monoclinic HfO2, interstitial Ru atom (Ru_i), spin-polarized, total moment 0 μB at charge state 0 and 1 μB at charge state -1, not the lowest-energy structure but a metastable one at charge state 0 by HSE06 (remark: a lower electronic state was found; one charge is never the lowest (negative U); such barriers missed their lab check, and real ones can be far lower) -> classical activation energy for electron capture at charge 0, from the CC diagram 0.02 eV, Marcus activation energy for electron capture by the defect in charge state 0 0.01 eV